Crystal & Space group & Theory & Remark & Mean Fermi velocity ⟨v$_{F}$⟩ [10⁵ m/s] \\
\hline
ZrN & No. 194 & optB86b-vdW & doubtful & 4.789 \\